GGA-PBEsol run on Li2ZnTiH8 in P-1, +3% uniaxial strain along [001] (remark: doubtful) finished: CBM effective mass = 1.34 m0
GGA-PBEsol run on monoclinic sodium iron tin oxide NaFeSn₂O₆ in C2/c, (001) biaxial strain, ε = +0.8% (remark: not the ground state) finished: net magnetic moment μ = 0.50 μB per atom
PBE+D3(BJ) run on trigonal InBNP in P3m1 finished: density = 4.412 g/cm^3, average nearest-neighbor distance = 1.986 Å, unit cell dimension a = 3.362 Å, unit-cell parameter c = 6.559 Å, average nearest-neighbor distance at the 3-coordinate In site = 2.029 Å
GGA-PBE run on monoclinic ordered Sc₀.₄In₀.₂Al₀.₄N in C2/m finished: CBM effective mass = 0.54 m0